First-principles data

VN2S6 [R3] | DFT (LDA) | calculated band gap: 0.0 eV
TaW2Mo [Immm], pressure: 4 GPa | r²SCAN+D3(BJ)-ATM+SOC | D(E) averaged from about 0.2 eV below to about 0.2 eV above E_F: 0.360 states/eV per atom | average band velocity magnitude at E_F: 7.673 10⁵ m/s
Ag2Al5 [C2/m], constrained to the Co2Al5 lattice | rMS-RPBEl | calculated band gap: 0.0 eV
TiSiO4 [I-4m2] | RPA@r²SCAN | ΔE_f: -3.0 eV atom⁻¹
CuPt2NiAl4 [Cmmm] | HISS+SOC | D(E) averaged from about 0.2 eV below to about 0.2 eV above E_F: 0.245 states/eV per atom
Sc2S3 [C2/m], -0.75% uniaxial deformation along [010] | DFT (r2SCAN) | lowest zone-center optical phonon frequency (negative if imaginary): 84.44 1/cm | average ε_∞: 7.173 | directionally averaged long-wavelength refractive index: 2.678
In2AlGaP2Sb2 [Cm] | PET-OMAD-S (machine-learned potential) | longitudinal sound velocity v_l (polycrystalline): 4.341 km/s | v_t (polycrystal): 2.343 km/s | θ_D from elastic constants: 260.3 K
HfNi6Ge [P-6m2] | MACE-MPA-0 (machine-learned potential) | lowest zone-center optical phonon frequency (negative if imaginary): 84.82 1/cm